optB86b-vdW predicts that the (100) surface of Hf2TaGe2 [P4/mbm] (10.3 Å film) (remark: doubtful: it includes the strain energy of another functional's geometry) has a surface energy per unit area of 2.6 J/m2.

TM predicts that monoclinic ScInAl₂N₄ (010) [No. 12] (6.1 Å slab) (remark: doubtful: it includes the strain energy of another functional's geometry) has a surface energy per unit area of 2.3 J/m2.

HSE06 predicts that tetragonal LaScZn₂ (110) [No. 123] (4.9 Å slab) (remark: doubtful: it includes the strain energy of another functional's geometry) has a surface energy per unit area of 1.1 J/m2.

r2SCAN+D4 predicts that the (311) surface of CaF2 [Fm-3m] (4.9 Å film) has a surface energy per unit area of 1.2 J/m2. Experiment gives CaF2 (Fm-3m) a surface energy of 0.45 J/m² (298 K).